DFT results

Formula	Symmetry	Method	Remark	Formation energy [eV per atom]
AuInO3	C2/c	r²SCAN	doubtful: it includes the strain energy of another functional's geometry	-0.94